Computed values

[PBEsol ΔSCF on r2SCAN+rVV10 geometries] pristine cobalt (0001) substrate, surface Co atom (bonded to H and 9 Co, and to N of the adsorbate; 0.2 Å above the adsorbate-free surface's top heavy atom) beside the adsorbed product of the step NH3 → NH2* + H* (NH3 dissociates at a bond to H), 1.19 nm⁻² coverage (remark: its calibration, in a metal, may not carry over; the product may have lower forms; about the mean of a spin-split line): Co 2p3/2 binding energy (referenced to the Fermi level, calibrated to one measured line) = 778.26 eV